Simulation summary

With r2SCAN ΔSCF, we obtain for a Zn atom (with a share of the trapped electrons; neighbours O at 1.90 and 1.94 Å; nearest metal Ga at 2.42 Å; 1.59 Å from the defect) at an O vacancy (charge 0; the missing O was bonded to 1 Ga and 3 Zn; nearest metals Zn at 1.6 Å, Ga at 1.6 Å, Zn at 2.4 Å, Zn at 2.4 Å and Ga at 3.2 Å) in amorphous Ga-Zn-O with Ga:Zn = 1:5 (remark: not checked against measurements; a learned potential made the glass) a Zn 2p XPS binding energy shift vs. the mean over Zn atoms in the defect-free film of 0.41 eV.

With DD-r2SCAN, we obtain for a phosphorus-on-carbon substitution neighboring interstitial hydrogen in 4H-SiC [P6<sub>3</sub>mc] (on the quasi-cubic site of C, net spin 1 μB at charge +1 and 0 μB at charge 0, in a metastable form at charge +1) (remark: one charge is never the lowest (negative U); such values missed their lab check) an emission linewidth at 0 K for electron capture by the +1 charge state of 0.60 eV.

With LDA, we obtain for silicon-doped tetragonal-phase Hf<sub>0.25</sub>Zr<sub>0.75</sub>O<sub>2</sub> (P42/nmc), doping level 6.25% of cation sites (stress-free, one quasi-random Zr23Hf7Si2O64 cell) (remark: not checked against measurements) a pseudocubic lattice parameter, shortest axis of 5.009 Å, an intermediate-length cell edge in the pseudocubic setting of 5.016 Å and a pseudocubic long-axis length of 5.121 Å.

With ωB97M-V/SMD//B3LYP-D4, we obtain for the third intermediate in the aqueous cleavage of the B-N bond of B(NH2)2-NHB(NH2)2 (a cluster model of boron nitride) by HF2⁻ (3 further explicit waters, etchant at 1 mol/L, associative path; at this point: adduct) a B–N(leaving group) Wiberg bond index of 0.61, a q<sub>IAO</sub>(central B) of 0.83 e, an IAO partial charge of the leaving nitrogen atom of -0.71 e and a new-bond B–F Wiberg index of 0.67.

With CCSD(T)//ωB97X-D3(BJ), we obtain for the gas-phase dissociative electron attachment e⁻ + GaMePh → GaMe + Ph⁻ (remark: not checked against measurements) a reaction threshold energy from thermochemistry at 0 K of 0.77 eV.

With HSE06 ΔSCF on r2SCAN+rVV10 geometries, we obtain for a surface Al atom (bonded to 3 O and F, and to F of the adsorbate; 3.2 Å below the adsorbate-free surface's top heavy atom) beside reacted F2 (split into 2 × F (on Al)) on F-terminated amorphous Al<sub>2</sub>O<sub>3</sub> (7.2 F nm⁻²) (coverage 0.90 per nm²) (remark: its lab check passed, but had no case like this; one small patch, and a learned potential made the glass; the surface is metastable, as it has a lower form; its calibration, in a metal, may not carry over; other products may be lower) an Al 2p3/2 binding energy (referenced to the vacuum level of the adsorbate-free surface, calibrated to one measured line) of 82.13 eV.

With r2SCAN, we obtain for Mg on Hf's site next to N on O's site in HfZrO4 [Pc] (polar orthorhombic phase, Hf and Zr in alternate (001) planes, charge +3, at a 3-fold site of O, C1 symmetry, local vibrational mode: the highest of 3) a mode kinetic energy fraction on the defect N of 0.55, a normalized kinetic energy distribution (KED) weight in the mode for a neighboring O atom 1.26 Å away from the defect's N of 0.24 and a normalized kinetic energy distribution (KED) weight in the mode for a neighboring O atom 1.27 Å away from the defect's N of 0.20.

Calculations on HCOOH adsorbed on Mo(321) with a precoverage of 2.7 CH<sub>2</sub>CHCH<sub>2</sub> nm⁻² (1.11 nm² cell) with rev-vdW-DF2 yield a q<sub>Bader</sub>(ads) of -1.05 e, a work function change upon adsorption, ΔΦ of 0.05 eV and a highest unscaled harmonic adsorbate frequency ω<sub>max</sub> of 3175 cm⁻¹.

Calculations on an N-vacancy–2H complex near the interface of an Al<sub>2</sub>SiO<sub>5</sub> overlayer on GaN(0001) (1.5 Å into the GaN from interface 1, the Ga face, (0001), of GaN against Al2SiO5) with TASK (remark: one site in one model; the passivant doesn't stay bonded at the defect; the defect moves or rebonds away from this site; includes a wider rearrangement of the stack; an unsure charge correction; the same calculation in HSE06 missed its lab check) yield a +5/+3 CTL relative to the GaN VBM of 1.18 eV.

Calculations on tetragonal (P42/nmc) ZrO2 with Sr on 6.25% of the cation sites and compensating vacancies on 3.12% of the O sites (clamped to the polar phase's (001) plane at 0% biaxial strain, in its own lowest orientation, one quasi-random Zr30Sr2O62 cell) with PBEsol (remark: the same calculation in r2SCAN+rVV10 missed its lab check; the tetragonal cell is distorted, and is tetragonal only on average) yield a ΔE relative to the polar Pca2_1 film of -2.6 meV per formula unit.

With PBEsol ΔSCF on HSE06 geometries, we obtain for a Si atom (bonded to 3 O at 1.61 to 1.65 Å and 1 C at 1.82 Å; 1.3 Å from the defect's centre; 0.4 Å into the amorphous SiO2 from the interface) at a Si vacancy (charge -2; 0.7 Å into the 4H-SiC from the interface) in a stack of heterostructure of SiO<sub>2</sub> on 4H-SiC with (11-20) substrate orientation (remark: atoms' shifts narrowly missed their lab check; one small model of the interface; atoms move off their sites; not converged with the cell's size; the frozen core made Si's shifts 12% too large in test molecules; includes this model's interface dipole) a Si 2p XPS peak shift toward higher binding energy relative to the mean line inside defect-free 4H-SiC of 0.42 eV, a Si 2p initial-state shift with respect to the average binding energy in the interior of the 4H-SiC without the defect of -0.42 eV and a screening term in ΔE<sub>B</sub>(Si 2p), with the mean line inside the defect-free 4H-SiC taken as zero of 0.84 eV.

With HSE06 on r2SCAN geometries, we obtain for a Ga atom (bonded to 5 O; 3.53 Å from the defect) at an O vacancy with one H 2.9 Å away (charge -1; as H on metal; the missing O was bonded to 1 In and 2 Ga; the metals nearest to the vacant site are Ga at 1.4 Å, Ga at 1.6 Å, In at 2.2 Å, Ga at 2.8 Å and Ga at 3.5 Å) in amorphous In-Ga-Zn-O (In:Ga:Zn = 2:3:1) (remark: such values missed their lab check; a learned potential made the glass; metals trap two of the electrons, and in HSE06 such forms are almost never as stable as charge +1) a ⁷¹Ga quadrupole coupling constant (C_Q) of -27.9 MHz.

Calculations on an N atom (in C12H33HfN4; bonded to 2 C and Hf, and to Ga of the surface) of reacted Hf(NEtMe)4 (turned into C12H33HfN4 (with H from the slab, on Ga and O)) on InGaZnO<sub>4</sub> (amorphous, 6.9 surface OH per nm²) (coverage 0.43 per nm²) with PBEsol ΔSCF on r2SCAN+rVV10 geometries (remark: not checked against measurements; one small patch, and a learned potential made the glass; the surface is metastable, as it has a lower form; other products may be lower) yield a N 1s CLS (reference: N bound to 2 C and 1 Hf in gas-phase TEMAHf) of 0.35 eV.

With LDA, we obtain for O-deficient orthorhombic Pca2_1 ZrO<sub>2</sub> with uncompensated vacancies on 1.56% of the O sites ((001) film at -2% biaxial strain, Zr32O63 cell, lowest unconstrained path found for polarization reversal in 32 formula units) (remark: not checked against measurements; the path passes a structure below both polar states; a path that begins at a vacancy wasn't tried) a transition-state energy for polarization switching, relative to the initial polar state of 28.9 meV per formula unit.

Calculations on the recoil ejection of H2O from the surface of (0001) surface of α-quartz SiO<sub>2</sub> bearing 9.7 geminal silanols per nm², with 4.2 HCl per nm² added (kick along the outward normal to the group H2O as a whole, which has 1 O-Si bond to the surface and whose O lies 3.30 Å below the highest atom, 1.44 nm² cell at 0 K, one trajectory after a recoil of 7.016 eV) with r2SCAN molecular dynamics (remark: may be off, as the trajectory didn't conserve energy well) yield a restoring force on H<sub>2</sub>O at 197.91 fs of -0.09 eV/Å, a restoring force on H<sub>2</sub>O at 220.92 fs of -0.21 eV/Å and a restoring force on H<sub>2</sub>O at 241.45 fs of -0.01 eV/Å.

With r2SCAN ΔSCF on r2SCAN+rVV10 geometries, we obtain for a C atom (in C2H3O2, which has no bond to the surface; bonded to 2 O and C) of reacted acetic acid (split into C2H3O2 (with no bond to the surface) and H (on N)) on NH<sub>2</sub>/H-terminated AlN(10-10) (one NH<sub>2</sub> on each top-layer Al, one H on each top-layer N) (coverage 1.08 per nm²) (remark: not checked against measurements; other products may be lower) a C 1s BE shift (reference: C attached to C and 2 O in AcOH vapor) of -3.20 eV, an initial-state C 1s binding energy shift with respect to C bound to 2 O and another C in gaseous AcOH of -1.54 eV and a C 1s BE shift due to final-state effects (ref. C bound to 2 O and C in AcOH vapour) of -1.66 eV.

Calculations on a beryllium-on-gallium substitution neighboring a calcium-on-gallium substitution in wurtzite GaN (net spin 1 μB at charge -1 and 0 μB at charge -2) with DD-r2SCAN (remark: the pair isn't bound at some charges; such barriers missed their lab check, and real ones can be far lower) yield a classical electron capture barrier at charge -1 from the configuration coordinate diagram of 0.59 eV, a Marcus barrier for electron capture in charge state -1 of 0.61 eV and a Marcus barrier for valence-band hole capture by the -2 charge state of 0.37 eV.

Calculations on the reaction Ru(cymene)(chd)* → Ru(chd)* + cymene* on Ru(10-15) precovered with 11.8 H per nm² (1.69 nm² cell, chd: 1,3-cyclohexadiene, cymene: p-cymene) with harmonic transition-state theory on rev-vdW-DF2 (remark: this method missed its lab check on clean surfaces' barriers; an adsorbate's ring lies on the surface, and has nearly left its metal; an adsorbed state may be short-lived; it may split as it lands; the barrier may be far too high, as the path may not begin at the reactant's lowest pose; the barrier may be far too high, as the top wasn't joined to the reactant; no saddle, as the path falls straight to the products; may be too fast, as any rise to the separated fragments isn't counted) yield a log₁₀ of the forward rate constant k<sub>f</sub> (s⁻¹) at 200 °C of 7.6, a log₁₀ of the forward rate constant k<sub>f</sub> (s⁻¹) at 300 °C of 8.5 and a log₁₀ of the forward rate constant k<sub>f</sub> (s⁻¹) at 400 °C of 9.2.

Calculations on P on Si's site next to Ti on Si's site in β-Si3N4 [P63/m] (charge -2, spin 1/2, about C1 symmetry, nucleus: Si with 4 N at 1.68 to 1.75 Å, 3.1 Å from the atom with the most spin, the higher in isotropic coupling's size of 2 such) with DD-PBE0 on HSE06 geometries (remark: the isotropic part lacks core polarization) yield a ²⁹Si a<sub>iso</sub> of -26.9 MHz and a silicon-29 dipolar hyperfine coupling constant (A∥ − A<sub>iso</sub>)/2 of -1.47 MHz.

Calculations on W at the coincidence interface of Rh(111) with TiN(001) (substituting on the most compressed Rh site, one solute atom per 1.00 nm², matched at 16:11 surface cells, rotated by 4.3°, TiN strained by 2.4% and -0.8%) with r2SCAN (remark: not checked against measurements; an idealized interface, with no sites tried inside the TiN) yield a dopant or impurity segregation energy, bulk Rh substitutional site as zero (negative if trapped) of -0.01 eV.

With HSE06, we obtain for vanadium (V, which isn't a vacancy) on Zr's site in monoclinic ZrO2 [P21/c] (charge +2, spin 1/2, about C1 symmetry, nucleus: O with 4 Zr at 2.15 to 2.30 Å, 2.54 Å from the atom with the most spin) (remark: a lower, rearranged state exists) an atomic p spin population ρ<sub>p</sub> (PAW sphere) of 0.017 electrons.

Calculations on the recoil ejection of Br from the surface of hydroxylated monoclinic HfO2(001), with 7.6 bridging OH per nm², then modified (OH replaced by Br: 3.8 per nm²) (kick along the outward normal to the Br atom, which has 2 Br-Hf bonds to the surface and lies 0.87 Å below the highest atom, 1.06 nm² cell at 0 K) with r2SCAN yield a mean d_Br-Hf to the surface prior to the kick of 2.73 Å, a net atomic charge from Bader analysis of the Br atom about to be kicked of -0.65 e and a mean Bader charge on the bonded Hf neighbors before the kick of 2.54 e.

With B3LYP-D4/C-PCM with 12 explicit outer waters, we obtain for [Ir(C<sub>6</sub>H<sub>5</sub>N<sub>3</sub>)(H<sub>2</sub>O)<sub>5</sub>]³⁺(aq) (octahedral, singlet, ligand bound by 1 ring N, protonated at ring N; ligand, in any protonation state: benzotriazole) an Ir–N(ligand ring) bond length (mean) of 2.015 Å, a mean Ir–O(aqua) distance of 2.069 Å, a total number of HBs donated to the outer solvating waters of 11 and a n<sub>HB</sub> accepted from outer-shell waters of 1.

With finite-field PBEsol, we obtain for those unreacted Si-H bonds that were held in place (9 per cell) around the step SnH4(g) → SnH3* + H* (at two bonded surface atoms (bare Si and bare Si)) on otherwise H-covered Si(110) (1.3 nm² cell) (remark: not checked against measurements; the product may have lower forms; each bond is taken as a local mode) a total IR int. of their str. modes (after step, out-of-plane E-field) of 51 km/mol.

Calculations on monolayer Ga<sub>2</sub>Se<sub>2</sub>Te in the α-In<sub>2</sub>Se<sub>3</sub> structure with atomic sequence Se–Ga–Se–Ga–Te from bottom to top (the polar form is the one with its fourfold metal below, uniform polarization reversal at fixed lattice) with HSE06 on r2SCAN+rVV10 geometries (remark: not checked against measurements; not at this method's own saddle) yield a switching barrier from the polar form of 34.12 meV per 5-atom cell.

Calculations on interstitial hydrogen in cubic AlP (charge -1, no free-carrier scattering) with PBEsol (partly with r2SCAN force constants) + T-matrix and Boltzmann transport (remark: the same calculation in r2SCAN missed its lab check on dopants that give free carriers; the defect's scattering is probably a little low; rough, as an atom is too loosely held to be harmonic) yield a defect concentration giving Δκ<sub>L</sub>/κ<sub>L</sub>,0 = −10% at 300 K of 4.6e+18 cm^-3 and a defect concentration giving Δκ<sub>L</sub>/κ<sub>L</sub>,0 = −50% at 300 K of 8.2e+19 cm^-3.

Calculations on one additional O atom incorporated in an amorphous Ru<sub>72</sub>B<sub>28</sub> matrix (mean over cells, no tunneling) with PBEsol + harmonic transition-state theory on rescaled r2SCAN geometries and vibrations (remark: not checked against measurements; a most stable site has a host atom moved to another place, and a lower one may have been missed; an unconverged hop may be higher; leaves out a cell with no converged saddle; for H in metallic glasses such barriers are mostly above the measured ones; a learned potential made the glass; may be off by several orders of magnitude) yield a decadic logarithm of the 25 °C diffusion constant in m²/s of -35.7, a decadic logarithm of the 100 °C diffusion constant in m²/s of -29.9 and a decadic logarithm of the 400 °C diffusion constant in m²/s of -19.7.

Calculations on Mg diffusion along the Σ11 [1-10] symmetric tilt boundary with a (113) boundary plane in fcc Ir with RPBE (remark: the same calculation in r2SCAN missed its lab check) yield a Q = E<sub>f</sub> + E<sub>m</sub> along [1-10] (E<sub>f</sub> = 0 if no defect must form) of 2.61 eV, a Q = E<sub>f</sub> + E<sub>m</sub> along [33-2] (E<sub>f</sub> = 0 if no defect must form) of 3.49 eV, a change in diffusion activation energy from bulk to boundary (direction of lowest activation energy) of -1.36 eV and a Q<sub>gb</sub>,min − Q<sub>bulk</sub> + E<sub>seg</sub> of -1.60 eV.

With r2SCAN, we obtain for an V atom occupying an Zr site in amorphous Ru<sub>50</sub>Zr<sub>50</sub> (mean over sites) (remark: not checked against measurements; a learned potential made the glass; only 1 site gave a value; sites were chosen for an easy hop of the host's atom) a dopant–vacancy pair binding energy, adjacent Zr vacancy, positive if attractive of -0.25 eV and a vacancy exchange barrier with a neighboring Zr vacancy of 0.46 eV.

Calculations on a lithium-on-zinc substitution neighboring a silicon-on-zinc substitution in wurtzite ZnO [P6<sub>3</sub>mc] (charge +1, Cs symmetry) with r2SCAN (remark: further local modes may be missing) yield an average Si–O bond length over 4 bonds to the defect Si of 1.661 Å, an average Li–O bond length over 3 bonds to the defect Li of 1.933 Å and a net integrated spin magnetization of 0 μB.

Calculations on a 2-atom Fe cluster on TiN(111), with a full layer of NH in the places of the next N (lowest form found, unreacted with the surface) with r2SCAN+rVV10 (remark: this method missed its lab check; rests on an intact structure that is metastable against reacting with the surface; its magnetic state differs between methods; an idealized termination) yield an island binding energy per atom with respect to well-separated adatoms (> 0 if bound) of 0.01 eV, an energy cost of splitting off one atom as an isolated adatom of 0.02 eV, an E/atom above the bulk metal of 2.00 eV and an E<sub>b</sub> = (E<sub>slab</sub> + n E<sub>atom</sub> − E<sub>cluster</sub>/slab)/n of 2.88 eV.

Calculations on an O atom (bonded to 2 Ga and 2 Zn; to 2 Ga and 1 Zn without the defect; 3.59 Å from the defect) at an O vacancy (charge +2; the missing O was bonded to 2 Ga and 1 Zn; nearest metals Zn at 2.1 Å, Ga at 2.1 Å, Ga at 2.5 Å, Ga at 3.1 Å and Ga at 3.7 Å) in amorphous Ga-Zn-O with Ga:Zn = 1:1 with r2SCAN (remark: not checked against measurements; a learned potential made the glass; includes a lasting rearrangement of the glass; without the cell's charged background, about 0.2 eV higher per unit of positive charge; with the core hole its sign may differ) yield an initial-state O 1s binding energy relative to the average for oxygen in the defect-free film of 0.15 eV and a ΔE<sub>B</sub>(O 1s, initial state) with respect to the same site in the defect-free cell of 0.49 eV.